Computed values

According to TM, KWOsO6 (space group P312) (remark: doubtful: it includes the strain energy of another functional's geometry) has an E_form of -1.6 eV per atom.